Calculations on HfGeSeTe3 [Cmc21] (at 6 GPa) with HSE06+D3(BJ) yield a theoretical Eg^dir of 0.538 eV.

With r²SCAN, we obtain for Li9BiSb2 [Immm, #71] (remark: doubtful) an effective mass of electrons of 0.34 m₀.

With r²SCAN, we obtain for NiPd4In [Cmmm, #65] (at p = 6 GPa) a volume per atom of 14.5 Å^3/atom.

With MS-PBEl, we obtain for AlPS2Se2 [P1, #1] an effective mass of electrons of 0.95 m₀.

Calculations on NpFe2 [Fd-3m, #227] with PBEsol yield an E_form of 0.08 eV atom⁻¹.

Calculations on NbAgSi2 [P4/nmm] with HSE06 yield an E_form of -0.27 eV atom⁻¹.

Calculations on FeGe2 [P4/mmm, #123] (moments aligned ferromagnetically) with MS0 (remark: doubtful) yield a volume per atom of 14.9 Å^3/atom.

Calculations on Ta4Os2NiPdSn4 [I-4, #82] (-1.5% equibiaxial strain in (001)) with HSE06 yield a theoretical band gap of 0.86 eV.

Calculations on AgCo4MnSe8 [F-43m, #216] with PBEsol yield a magnetic moment per atom of 0.29 Bohr magnetons per atom.

Calculations on Zr2NiSi2 [Immm, #71] with LDA yield a theoretical band gap of 0.00 eV.

Calculations on CsCuGeF6 [P312] with r²SCAN yield an E_form of -2.46 eV atom⁻¹.

With r²SCAN, we obtain for Cr4Co2CAs [P-3m1, #164] a softest optical mode frequency at q = 0 (negative if unstable) of 64.23 cm-1.

With TM, we obtain for NbSeSH [R3m] a hole effective mass (harmonic mean over directions) of 0.806 m₀.

Calculations on Ba2YAgO4 [P4/mmm, #123] (at p = 20 GPa) with r²SCAN yield a theoretical Eg^dir of 1.626 eV.

With r²SCAN, we obtain for Ba2MnPtN [P4/mmm, #123] (at p = 4 GPa) a volume per atom of 23.0 Å^3/atom.

Calculations on InAl2C [P63/mmc, #194] (at p = 6 GPa) with r²SCAN+rVV10 yield a volume per atom of 13.9 Å^3/atom.

Calculations on LaNiRuGe2 [P4/nmm] with PBEsol yield an E_form of -0.71 eV atom⁻¹.

Calculations on Rh3NiAl6 [Amm2] (at 4 GPa) with PBEsol yield a volume per atom of 13.1 Å^3/atom.

With MS0, we obtain for Ti3Co4Al [P4/mmm, #123] a magnetic moment per atom of 0.37 Bohr magnetons per atom.

Calculations on SiH4 [C2/c, #15] (at p = 6 GPa) with rev-vdW-DF2 yield a median optical excitation energy of 7.893 eV.

Calculations on Au8In2SnPbSb4 [Cmmm, #65] with LDA yield an E_form of 0.03 eV atom⁻¹.

With PBEsol, we obtain for Si24H56BiI9N4 [P-1, #2] (remark: doubtful) a lattice parameter along the a axis of 10.14 Å and a lattice parameter b of 10.99 Å.

With mBJ, we obtain for Na4AgI5 [R-3m, #166] (remark: doubtful) an effective mass of electrons of 0.45 m₀.

Calculations on MgLa2SiO6 [R-3, #148] with PBEsol yield a softest optical mode frequency at q = 0 (negative if unstable) of 36.46 cm-1.